[r2SCAN] HfFeGa2 [Pnma, orthorhombic]: distance between the nearest iron and gallium atoms = 2.42 Å, distance between the nearest hafnium and gallium atoms = 2.77 Å
[r2SCAN] Ba3CaCu [Pm-3m]: distance between the nearest barium and copper atoms = 3.19 Å, distance between the nearest barium and calcium atoms = 4.51 Å
[r2SCAN] CaNpZrO6 [P-31c, trigonal]: distance between the nearest neptunium and oxygen atoms = 2.06 Å, distance between the nearest zirconium and oxygen atoms = 2.11 Å, distance between the nearest calcium and oxygen atoms = 2.42 Å
[r2SCAN] CaRh2Al10 [Cmcm]: distance between the nearest rhodium and aluminum atoms = 2.57 Å, closest Al–Al contact distance = 2.66 Å, distance between the nearest calcium and aluminum atoms = 3.16 Å
[r²SCAN+rVV10] Ga2Se2S [Imm2, orthorhombic]: distance between the nearest gallium and sulfur atoms = 2.21 Å, distance between the nearest gallium and selenium atoms = 2.43 Å
[r2SCAN] Mg2Pt3Al5 [Cmc2_1, orthorhombic]: distance between the nearest platinum and aluminum atoms = 2.50 Å, distance between the nearest magnesium and platinum atoms = 2.69 Å
[r2SCAN] Ba3Pt4Zn7 [C2/m, monoclinic]: distance between the nearest platinum and zinc atoms = 2.52 Å, closest Zn–Zn contact distance = 2.52 Å, distance between the nearest barium and platinum atoms = 3.16 Å, distance between the nearest barium and zinc atoms = 3.26 Å
[r2SCAN] AlAmTeO6 [P-31c, trigonal]: distance between the nearest aluminum and oxygen atoms = 1.91 Å, distance between the nearest tellurium and oxygen atoms = 1.93 Å, distance between the nearest americium and oxygen atoms = 2.40 Å
[r2SCAN] Y2Pd3Al9 [C2/c, monoclinic]: distance between the nearest palladium and aluminum atoms = 2.55 Å, distance between the nearest yttrium and aluminum atoms = 3.03 Å
[r²SCAN+rVV10] TlBa3I2 [Immm, orthorhombic]: distance between the nearest thallium and barium atoms = 3.41 Å, distance between the nearest barium and iodine atoms = 3.54 Å
[r2SCAN] La3Mg4Ge4 [Immm, orthorhombic]: distance between the nearest magnesium and germanium atoms = 2.70 Å, closest La–La contact distance = 3.09 Å, distance between the nearest lanthanum and germanium atoms = 3.13 Å
[r2SCAN] Ti2Zn5Si [Pbam, orthorhombic]: distance between the nearest titanium and silicon atoms = 2.58 Å, closest Zn–Zn contact distance = 2.64 Å
[r2SCAN] Sc2Co2Al [Cmmm, orthorhombic]: closest Co–Co contact distance = 2.32 Å, distance between the nearest scandium and cobalt atoms = 2.63 Å, distance between the nearest cobalt and aluminum atoms = 2.65 Å
[r²SCAN+U] TlMnVF6 [C2, monoclinic]: distance between the nearest vanadium and fluorine atoms = 1.94 Å, distance between the nearest manganese and fluorine atoms = 2.12 Å, distance between the nearest thallium and fluorine atoms = 2.77 Å
[r2SCAN] BaAgGa3 [I4mm, tetragonal]: distance between the nearest silver and gallium atoms = 2.68 Å, closest Ga–Ga contact distance = 2.70 Å, distance between the nearest barium and gallium atoms = 3.45 Å
[r2SCAN] La6Ir2In [C2/m, monoclinic]: distance between the nearest lanthanum and iridium atoms = 2.64 Å, distance between the nearest lanthanum and indium atoms = 3.46 Å
[r2SCAN] YPtAg2 [I4/mmm, tetragonal]: closest Ag–Ag contact distance = 2.86 Å, distance between the nearest yttrium and platinum atoms = 2.86 Å
[r²SCAN+rVV10] Ba2LaIn2Bi4 [C2/m, monoclinic]: distance between the nearest indium and bismuth atoms = 2.94 Å, distance between the nearest lanthanum and bismuth atoms = 3.33 Å, distance between the nearest barium and bismuth atoms = 3.68 Å
[r²SCAN+rVV10] Rb2U2HfTe6 [C2/m, monoclinic]: distance between the nearest hafnium and tellurium atoms = 2.92 Å, distance between the nearest uranium and tellurium atoms = 3.14 Å, distance between the nearest rubidium and tellurium atoms = 3.60 Å
[r2SCAN] Ba2MgIn4Sn3 [P-4m2, tetragonal]: distance between the nearest indium and tin atoms = 2.87 Å, distance between the nearest magnesium and indium atoms = 2.97 Å, distance between the nearest barium and magnesium atoms = 3.86 Å
[r²SCAN+rVV10] CdI2 [P3m1, trigonal]: distance between the nearest cadmium and iodine atoms = 2.99 Å
[r2SCAN] Rb2Pu3TiO12 [R-3m, rhombohedral]: distance between the nearest titanium and oxygen atoms = 1.94 Å, distance between the nearest plutonium and oxygen atoms = 1.96 Å, distance between the nearest rubidium and oxygen atoms = 3.29 Å
[r²SCAN+rVV10] KSrSb [P4/nmm, tetragonal]: distance between the nearest strontium and antimony atoms = 3.30 Å, distance between the nearest potassium and antimony atoms = 3.46 Å
[r2SCAN] Sc2HfC2 [R-3m]: distance between the nearest scandium and carbon atoms = 2.24 Å, distance between the nearest hafnium and carbon atoms = 2.35 Å
[r²SCAN+rVV10] MnSbSe3 [Pnma]: distance between the nearest manganese and selenium atoms = 2.49 Å, distance between the nearest antimony and selenium atoms = 2.66 Å
[r2SCAN] LaNi2Ir [R3m]: distance between the nearest nickel and iridium atoms = 2.45 Å, closest Ni–Ni contact distance = 2.47 Å, distance between the nearest lanthanum and nickel atoms = 2.65 Å
[r2SCAN] Y2Pt6B [P-3m1, trigonal]: distance between the nearest platinum and boron atoms = 2.16 Å, distance between the nearest yttrium and platinum atoms = 2.89 Å
[r²SCAN+rVV10] La4Se3S [Pm-3m, cubic]: distance between the nearest lanthanum and sulfur atoms = 3.02 Å, distance between the nearest lanthanum and selenium atoms = 3.02 Å
[r2SCAN] Zr6Co16Si7 G phase: distance between the nearest cobalt and silicon atoms = 2.33 Å, distance between the nearest zirconium and cobalt atoms = 2.74 Å
[r²SCAN+rVV10] C28H18Cl6Cu2N2O16 [P-1, triclinic]: distance between the nearest hydrogen and oxygen atoms = 0.97 Å, distance between the nearest nitrogen and hydrogen atoms = 1.04 Å, distance between the nearest hydrogen and carbon atoms = 1.08 Å, distance between the nearest carbon and oxygen atoms = 1.23 Å, closest C–C contact distance = 1.37 Å, distance between the nearest carbon and chlorine atoms = 1.72 Å
[r²SCAN+rVV10] MgBrCl [C2/m, monoclinic]: distance between the nearest magnesium and chlorine atoms = 2.51 Å, distance between the nearest magnesium and bromine atoms = 2.66 Å
[r2SCAN] YMn3Al9 [C2/m, monoclinic]: distance between the nearest manganese and aluminum atoms = 2.55 Å, distance between the nearest yttrium and aluminum atoms = 3.11 Å